First-principles data

Formula & Symmetry & Theory & Result \\
\hline
PtNa$_2$O$_2$ & Immm & r2SCAN shifted to the HSE06 gap & refractive index at 589 nm (along a) 2.26; refractive index at 589 nm (along b) 2.09; refractive index at 589 nm (along c) 2.08 \\
MgKH$_2$F & P4/mmm & r2SCAN shifted to the HSE06 gap & refractive index at 589 nm (across c) 1.68; refractive index at 589 nm (along c) 1.59 \\
ordered MgI$_{0.5}$Br$_{1.5}$ & P$\bar{3}$m1 & r2SCAN+rVV10 shifted to the HSE06 gap & refractive index at 589 nm (across c) 1.94; refractive index at 589 nm (along c) 1.92 \\
CeK$_2$Se$_3$ & C2/m & r2SCAN+rVV10 shifted to the HSE06 gap & refractive index at 589 nm (perpendicular to the ab plane) 2.61; refractive index at 589 nm (along b) 3.27; refractive index at 589 nm (along a) 3.31 \\